Ni6InAs (P4/mmm) / PBE (remark: doubtful) / density of electronic states g(E) within roughly 0.2 eV on either side of the Fermi level: 0.629 states/eV per atom
Pb2NbSnO6 (Fm-3m) / PW91 / density of electronic states g(E) within roughly 0.2 eV on either side of the Fermi level: 0.421 states/eV per atom
Li3Ag3PAs (P3m1) / r2SCAN+rVV10 / density of electronic states g(E) within roughly 0.2 eV on either side of the Fermi level: 0.027 states/eV per atom
LiNiAl2 (Fm-3m), fixed LiIrAl2 cell / SCAN / density of electronic states g(E) within roughly 0.2 eV on either side of the Fermi level: 0.248 states/eV per atom / ⟨v_F⟩: 9.633 10⁵ m/s / largest local magnetic moment (spin contribution): 0.000 μ_B
Pd4Se (P-42_1c) / rSCAN / density of electronic states g(E) within roughly 0.2 eV on either side of the Fermi level: 0.463 states/eV per atom
Ti2Ru3RhAl2 (P4/mmm) / SCAN / density of electronic states g(E) within roughly 0.2 eV on either side of the Fermi level: 0.297 states/eV per atom
BaLaMn2Sb4 (I4mm), +1.2% biaxial strain in the (110) plane / PBE / density of electronic states g(E) within roughly 0.2 eV on either side of the Fermi level: 0.557 states/eV per atom / largest local magnetic moment (spin contribution): 3.662 μ_B / strain energy E_s: 2.255 meV per atom / ⟨σ_∥⟩ (tension positive): 1.071 GPa
In4N3Sb (Pmm2), fixed In4N3As cell / r2SCAN+D3(BJ) (remark: doubtful) / density of electronic states g(E) within roughly 0.2 eV on either side of the Fermi level: 0.127 states/eV per atom
ScCd (Pm-3m), fixed AuCd cell / AM05 / density of electronic states g(E) within roughly 0.2 eV on either side of the Fermi level: 1.182 states/eV per atom / ⟨v_F⟩: 2.873 10⁵ m/s
Cr3Si-type Nb3Sb, -1.2% biaxial strain parallel to (001) / LDA (remark: doubtful) / density of electronic states g(E) within roughly 0.2 eV on either side of the Fermi level: 0.459 states/eV per atom
BaSbPO2 (P4/mmm) / MS2 / density of electronic states g(E) within roughly 0.2 eV on either side of the Fermi level: 0.442 states/eV per atom
TiPdGe (P-62m) / PW91 / density of electronic states g(E) within roughly 0.2 eV on either side of the Fermi level: 0.502 states/eV per atom
V2MnFe (P4/mmm) / LDA / density of electronic states g(E) within roughly 0.2 eV on either side of the Fermi level: 1.058 states/eV per atom / ⟨v_F⟩: 2.338 10⁵ m/s / spin polarization near the Fermi level: 30.63 % / largest local magnetic moment (spin contribution): 0.437 μ_B
gamma-TiH (P42/mmc) / LDA / density of electronic states g(E) within roughly 0.2 eV on either side of the Fermi level: 0.595 states/eV per atom / ⟨v_F⟩: 2.406 10⁵ m/s
VNbN2 (P3m1), at a pressure of 1.5 GPa / PBE+SOC / density of electronic states g(E) within roughly 0.2 eV on either side of the Fermi level: 0.545 states/eV per atom / ⟨v_F⟩: 2.675 10⁵ m/s
Pt3Ge2 (Cmcm) / PBE / density of electronic states g(E) within roughly 0.2 eV on either side of the Fermi level: 0.395 states/eV per atom